cassiterite (stannic oxide), substitutional Cu impurity at the Sn site, q = 0, S = 3/2, approximately C_2v symmetry
functional: r2SCAN on HSE06 geometries
remark: the ground state is unsure
integrated spin density summed over all Cu sites: 1.03 electrons
integrated spin density summed over all O sites: 1.98 electrons
integrated spin density summed over all Sn sites: -0.02 electrons